Calculated properties

Ba2Au2GeSi (No. 187) / isotropic Eliashberg theory in PBEsol / Tc (isotropic Migdal–Eliashberg): 4.7 K
CaPdCd2 (No. 63) / isotropic Eliashberg theory in PBEsol / Tc (isotropic Migdal–Eliashberg): 0.0 K